1. MgCaBa2Ge2 (space group Pmc2_1): HSE06 hybrid DFT energy of mixing from BaCaGe and BaMgGe in the Pnma structure 11.97 meV/atom